First-principles data

| formula | space group | system | theory | remark | result |
|---|---|---|---|---|---|
| OH-terminated a-MoO3 (4.1 OH/nm²) as a model for molybdenum native oxide | - | MoCl5 adsorbed on a full inhibitor layer of butanethiol (bound by BuSH + OH* → C4H9S* + H2O; 4.1 per nm²), less one molecule per cell,, 1.46 nm² periodic slab model | transition-state theory on optB88-vdW//r2SCAN+rVV10 | not checked against measurements; one patch of a glass that a learned potential made; with estimated vibrations | Arrhenius Ea for molecular desorption at 400 °C 1.03 eV; log10[k_des,mol (s⁻¹)] at 250 °C 7.9; log10[k_des,mol (s⁻¹)] at 400 °C 10.1; log10[k_des,mol (s⁻¹)] at 550 °C 11.5 |
| the aqueous half-reaction [MoOCl(OH)2(H2O)2] + e⁻ ⇌ [MoCl(OH)4(H2O)]⁻ | - | - | LC-ωPBE-D3(BJ)/SMD//B3LYP-D4 with no outer waters and a literature proton hydration energy | the same calculation in ωB97M-V/SMD missed its lab check; the method's mean absolute error on like measurements is 0.44 V | E° vs SHE -0.50 V |
| hexagonal tungsten carbide | P-6m2 | silicon diffusion via vacancies, on the W sublattice, in a pair with one W vacancy | PBEsol on r2SCAN geometries | not checked against measurements | solute–vacancy binding energy (positive = attractive) 0.69 eV |
| a-SiC:H (42 at.% H, Si40C44H60) | - | reaction Si-Si + NH3 → Si-NH2 + H-Si of one molecule with one Si-Si bond, at one 2.39 Å bond picked for a low product, with the attacked Si bonded to 1 H, 2 C and 1 Si, and the leaving Si to 2 C and 2 Si at angles of 95°, 115° and 130° to the bond | r2SCAN+rVV10 | this method missed its lab check on reaction energies; the glass is a bond-switching model | change in Gibbs free energy on reaction at 1 bar per gaseous species and 25 °C 0.08 eV; change in Gibbs free energy on reaction at 1 bar per gaseous species and 400 °C 0.68 eV; change in Gibbs free energy on reaction at 1 bar per gaseous species and 900 °C 1.42 eV |
| InGaZnO4 with an amorphous structure | - | In atom (neighbours O at 2.08, 2.09, 2.11, 2.17 and 2.28 Å; H at 2.02 Å; nearest metal Ga at 2.99 Å; 2.02 Å from the defect) at an O vacancy holding two H (charge +1; as two H on metals; the missing O was bonded to 3 In and 1 Zn; nearest metals Zn at 1.7 Å, In at 2.3 Å, In at 2.3 Å, In at 2.5 Å and Zn at 3.0 Å) | r2SCAN | a learned potential made the glass; the structure isn't a minimum in HSE06; this form is never the stable one in HSE06 | s-orbital spin population in the atom's PAW sphere -0.004 electrons; p-projected spin density integrated over the atomic PAW sphere 0.003 electrons; local d spin magnetization in the PAW sphere 0.011 electrons |
| hydrogenated amorphous silicon, with 10% H (modelled as H12Si108) | - | one NH3 molecule, at one cell's bottleneck, in a ring of 12 Si atoms, centred 2.25 Å from the nearest atom of the undisturbed glass, closest contact H to H 1.79 Å | r2SCAN on r2SCAN+rVV10 geometries | not checked against measurements; a learned potential made the glass; bonds of the glass change; for the intact gas, which may also react with the glass; another electronic state may be lower; a lower path may be missing; counted from a lower form of the glass | diffusion barrier (highest point on the lowest-barrier path through the glass, relative to the lowest-energy site) 3.90 eV |
| dissociative electron attachment to gas-phase ZrCl2(OH)2 yielding Cl⁻ and ZrCl(OH)2 | - | - | PBE0-D3(BJ)//ωB97X-D3(BJ) | not checked against measurements | 0 K thermochemical limit for the reaction 1.49 eV |
| interstitial oxygen in amorphous indium gallium zinc oxide (In:Ga:Zn = 2:1:3) | - | at a site where it rests at charge 0 as a peroxide ion, with O bonded to In at 2.15 Å, In at 2.27 Å, and O bonded to Zn at 1.93 Å, Zn at 2.07 Å | HISS | a learned potential made the glass; not checked against measurements, and a related check on crystals missed; a single hole may be bound too weakly; one site in one model | effective correlation energy U -1.14 eV |